Computed values

With HSE06 ΔSCF on r2SCAN+rVV10 geometries, we obtain for a surface Al atom (bonded to 5 O, and to O of the adsorbate; 2.0 Å below the adsorbate-free surface's top heavy atom) beside intact adsorbed Ti(OiPr)4 on amorphous Al2O3 with 7.2 OH groups/nm² (coverage 0.45 per nm²) (remark: its lab check passed, but had no case like this; one small patch, and a learned potential made the glass; the surface is metastable, as it has a lower form; its calibration, in a metal, may not carry over; a bond of the surface opens) an E_B(Al 2p3/2) (adsorbate-free surface E_vac = 0, calibrated to one experimental line) of 79.79 eV.
Calculations on an In atom (with a share of the trapped electrons; neighbours O at 2.17, 2.23, 2.32 and 2.55 Å; nearest metal In at 2.86 Å; 4.03 Å from the defect) at an O vacancy holding one H (charge -1; as H on metal; the missing O was bonded to 3 Ga; nearest metals Ga at 1.9 Å, Ga at 2.1 Å, Ga at 2.4 Å, Ga at 2.7 Å and Ga at 3.4 Å) in amorphous In-Ga mixed oxide with a molar In-to-Ga ratio of 1:2 with LAK on r2SCAN geometries (remark: such values missed their lab check, which had only other elements; a learned potential made the glass; it may ionize in a larger cell; metals trap two of the electrons, and in HSE06 such forms are almost never as stable as charge +1) yield a ¹¹⁵In quadrupole coupling C_Q (eQV_zz/h) of 167 MHz and a quadrupole asymmetry parameter η of 0.51.
Calculations on the Ruddlesden–Popper (RP) compound Ca4Ti3O10 ((001) film at 0% biaxial strain, space group P21/c) with DFT (LDA) (remark: not checked against measurements; the Ruddlesden-Popper cell can't hold tilts that may lower it) yield a strain energy relative to the unstrained cell of 8.4 meV per formula unit and an average in-plane stress σ_avg (> 0 for tension) of 0.0 GPa.
With ωB97M-V/SMD//B3LYP-D4 with no outer waters, we obtain for the aqueous species Au(C5H7O2)(OH)(H2O)2⁺ (square planar, singlet, ligand bound by 1 C; ligand, in any protonation state: acetylacetonate) an Au partial atomic charge (IAO) of 1.33 e, an intrinsic atomic orbital charge on the acetylacetonate ligand of -0.14 e, an IAO partial charge of the OH ligand of -0.49 e, an IAO charge per coordinated H2O (avg.) of 0.15 e and a most positive H atomic charge (IAO) of 0.450 e.
With hybrid DFT (HSE06), we obtain for Au on the Hf site (Au_Hf) in ordered Hf0.5Zr0.5O2 [Pc] (polar orthorhombic phase, Hf and Zr in alternate (001) planes, charge 0, spin 1/2, about C1 symmetry, nucleus: O with 1 Au at 2.04 Å, 2 Zr at 2.20 to 2.31 Å and 1 Hf at 2.29 Å, 2.85 Å from the atom with the most spin) a ¹⁷O A_iso of -7.54 MHz, a uniaxial hyperfine constant b of the oxygen-17 nucleus (A∥ = a + 2b) of -4.72 MHz, an oxygen-17 quadrupole coupling constant (QCC) of -7.00 MHz, a η of 0.18, a spin density integrated over the atom's Voronoi cell of 0.025 electrons and a site-projected net spin of s character (PAW sphere) of 0.001 electrons.
With DFT (r2SCAN), we obtain for Pmc21 MgZnO2 doped with 2.6×10^21 cm^-3 Sb on Zn sites (12.5% substitution) (ordered alloy, periodic array of neutral dopants, at the undoped r2SCAN lattice, a competing form, site symmetry m) (remark: not checked against measurements) an energy relative to the preferred form with site symmetry m of 0.18 eV, an average Sb nearest-neighbor distance of 2.218 Å, a smallest first-neighbour distance around antimony of 2.204 Å, a maximum nearest-neighbor (NN) distance d_max of Sb of 2.240 Å and a displacement Δr of Sb relative to the host lattice site of 0.31 Å.
With r2SCAN+rVV10, we obtain for a freestanding (010)-oriented ZrO2 thin film 2 cation layers thick, cut from the ferroelectric orthorhombic Pca2_1 phase (polar axis c, with 2 × (O replaced by 2 F) on each face per 27 Å² cell) (remark: not checked against measurements; it may have no barrier to the lower form; only metastable) a d_1,2 (cation layers numbered from the surface, mean of both surfaces) of 2.362 Å.
With HSE06 on r2SCAN geometries, we obtain for a Zn atom (bonded to 4 O; 3.63 Å from the defect) at interstitial H (charge -1; as a hydroxyl; nearest metals Zn at 2.5 Å, In at 2.8 Å, In at 3.0 Å, In at 3.1 Å and Zn at 3.2 Å) in a-InGaZnO (In:Ga:Zn = 2:1:2) (remark: such values missed their lab check; a learned potential made the glass; metals trap two of the electrons, and in HSE06 such forms are almost never as stable as charge +1) a ⁶⁷Zn quadrupole coupling constant (C_Q) of -17.4 MHz.